Computed values

compound, system, theory, "highest occupied level of the slab (before the step, relative to vacuum) [eV]", "lowest unoccupied level of the slab (before the step, relative to vacuum) [eV]", "change in the cell's outward dipole (at the transition state, from the surface before the step) [e Å]"
α-cristobalite SiO2(101) with 4.9 single silanols per nm², "reaction O-H* + AsCl3 → O-AsCl2* + HCl (first ligand exchange), 1.63 nm² cell", r2SCAN+rVV10, -8.31, -1.59, 0.05